Compound & Space group & Case & Theory & Remark & Result \\
\hline
α-gallium nitride & - & Ga$_{\mathrm{i}}$-Sc$_{\mathrm{Ga}}$ pair & r2SCAN meta-GGA & the host may rearrange around Sc_Ga–Ga_i(0); the host may rearrange around Sc_Ga–Ga_i(-1) & metastable (0/-1) acceptor level above the valence band 2.24 eV \\
baddeleyite (zirconia) & - & Ta$_{\mathrm{Zr}}$-La$_{\mathrm{Zr}}$ pair & r2SCAN meta-GGA & - & (+1/0) donor level above the valence band -0.05 eV; (0/-1) acceptor level above the valence band 4.00 eV \\
C$_{10}$H$_{18}$Cu$_2$N$_4$O$_{10}$ & P-1, no. 2 & (010) facet, a half-occupied layer of H termination above a half-occupied layer of H and O, from the bulk band edges & r2SCAN+rVV10 & - & ionization potential 5.40 eV \\
baddeleyite-type hafnium oxide & - & Sn$_{\mathrm{Hf}}$-Mg$_{\mathrm{Hf}}$ pair & HSE06 hybrid DFT & the host may rearrange around Mg_Hf–Sn_Hf(+1); a lower state of Mg_Hf–Sn_Hf(+1) may be missing & (+1/0) donor level above the valence band 0.62 eV; (+1/0) donor level below the conduction band 5.07 eV \\
Sr$_2$Ca$_2$As$_2$O & I4/mmm, no. 139 & (001) facet, Sr termination above As, from the bulk band edges & HSE06 hybrid DFT & - & electron affinity (EA) 1.54 eV \\
Fe2BeSi & I4/mmm & neutral Be vacancy, Be-rich & r2SCAN meta-GGA & - & formation energy without structural relaxation 1.34 eV; change in net magnetisation 0.0 Bohr magnetons \\
BiSb$_3$Te$_6$ & R-3m, no. 166 & V$_{\mathrm{Te}}$ center, site 18h at 0.16 0.84 0.12 & HSE06 hybrid DFT & further charges may be stable & (+2/-2) transition level above the valence band 0.22 eV; (+2/-2) transition level below the conduction band 0.30 eV \\
Cs2Mn(SO4)2·6H2O & P21/c & (010) surface, ending in O over OH, from the bulk band edges & r2SCAN+U & - & ionization potential 5.69 eV \\
BaY2Te4 & Pnma & Y on Ba's site & r2SCAN+rVV10 with HSE06 band edges & - & (+1/0) donor level above the valence band 1.38 eV; (+1/0) donor level below the conduction band 0.03 eV \\
ZnBeTe$_2$ & Pmn2$_1$, no. 31 & Al$_{\mathrm{Be}}$ center & r2SCAN+rVV10 with HSE06 band edges & - & (+1/-1) transition level above the valence band 1.94 eV; (+1/-1) transition level below the conduction band 0.63 eV \\
strontium magnesium tantalate & P-3m1, no. 164 & - & r2SCAN meta-GGA & - & calculated SOC-corrected minimum direct gap 4.03 eV \\
KErO$_2$ & R-3m, no. 166 & C$_{\mathrm{O}}$ center & r2SCAN with HSE06 band edges & further charges may be stable & emission linewidth at 300 K for hole capture by the -1 charge state 0.58 eV \\
CaSc$_2$S$_4$ & Pnma, no. 62 & V$_{\mathrm{Ca}}$ center, in the growth that favours it most & r2SCAN with HSE06 band edges & further charges may be stable & defect formation energy E^f for a mid-gap Fermi level 0.40 eV \\
Sr$_2$In$_2$O$_5$ & C2/m, no. 12 & V$_{\mathrm{O}}$ center, site 2a at 0 0 0, in the growth that favours it most & r2SCAN with HSE06 band edges & - & E$_{form}$ at the VBM (q = +2) -4.00 eV \\
KBi$_2$CuS$_4$ & Cmc2$_1$, no. 36 & (110) facet, S termination above Bi & r2SCAN meta-GGA & - & mean tensile surface stress (τ$_{11}$ + τ$_{22}$)/2 0.0 N/m \\
α-MnMoO4-type chromium vanadate & - & (110) facet, O termination above O and Cr & r2SCAN+U & - & local moment on the chromium atoms nearest the surface 2.26 Bohr magnetons \\
D019 Mn3Ga & P63/mmc & dilute Si solute & r2SCAN meta-GGA & it replaces Ga; with a chemical potential of -0.61 eV for the replaced atom & E$_{sol}$ relative to the pure solute element -0.58 eV \\
thortveitite-type Mg2As2O7 & C2/m & (110) surface, ending in 2 O over Mg, from the bulk band edges & HSE06 hybrid DFT & - & ionization potential 8.94 eV \\
perovskite YTiO$_3$ & - & (100) facet, 2 O termination above Y, from the bulk band edges & r2SCAN meta-GGA & - & electron affinity (EA) 3.03 eV \\
GdBi$_2$O$_4$Cl & P4/mmm, no. 123 & (102) facet, O termination above O and Bi & r2SCAN meta-GGA & - & mean tensile surface stress (τ$_{11}$ + τ$_{22}$)/2 1.0 N/m \\
Y$_3$WO$_7$ & C222$_1$, no. 20 & (110) facet, a half-occupied layer of O termination above 2 O and Y and, on the other side, a half-occupied layer of O termination above 3 O & r2SCAN+U & - & average surface energy 1.15 J m-2; occupied surface-state level above the bulk VBM 0.15 eV; mean surface stress (f$_{xx}$ + f$_{yy}$)/2 (tension positive) 1.6 N/m \\
calcium metavanadate & C2/m, no. 12 & Si$_{\mathrm{V}}$ center & r2SCAN with HSE06 band edges & further charges may be stable & zero-phonon energy for electron capture at a centre of charge 0 2.32 eV; relaxation energy E$_{rel}$ (electron capture, initial charge 0) 1.12 eV; average phonon energy for electron capture in charge state 0 65 meV; lower bound on the HR factor for electron capture at charge 0 17.2; classical barrier for nonradiative electron capture in the 0 charge state 0.32 eV; free-to-bound emission peak (radiative electron capture, initial q = 0) 1.20 eV \\
K2NiF4-type calcium orthogermanate & - & Ni$_{\mathrm{Ge}}$ center & r2SCAN with HSE06 band edges & further charges may be stable & (0/-1) acceptor level above the valence band 1.91 eV; (0/-1) acceptor level below the conduction band 3.18 eV; (-1/-2) double acceptor level above the valence band 2.62 eV; (-1/-2) double acceptor level below the conduction band 2.46 eV \\
Sn$_5$Te$_6$ & R-3m, no. 166 & (10-11) facet, a half-occupied layer of Sn termination above Te, Te, Sn, Te and Sn & r2SCAN+rVV10 & - & WF 4.53 eV \\